Calculated properties

DFT (r2SCAN) predicts that TiNb (Imma, No. 74) has a density of 6.660 g/cm³, a mean distance to the nearest neighbour of 2.709 Å, a lattice constant a of 3.302 Å, a lattice constant b of 4.782 Å, a lattice constant c of 8.891 Å and a mean distance from the Nb site to its 2 nearest neighbours of 2.640 Å.